{"formula": "α-alumina", "case": "Si substitutional on Al next to a Zr substitutional on Al (Si_Al–Zr_Al), charge -1, spin 1/2, about C1 symmetry, nucleus: O with 4 Al at 1.88 to 1.97 Å, 3.42 Å from the atom with the most spin", "xc": "DFT-HSE06", "remark": "this charge is never the stable one", "¹⁷O isotropic hyperfine coupling constant [MHz]": -18.2, "¹⁷O anisotropic hfi parameter (A∥ − a)/2 [MHz]": -1.45, "¹⁷O CQ [MHz]": 2.30, "nuclear quadrupole coupling asymmetry η": 0.71, "spin-up minus spin-down electron count in the atom's Voronoi cell [electrons]": 0.022, "s-projected spin magnetization within the atom's PAW sphere [electrons]": 0.002}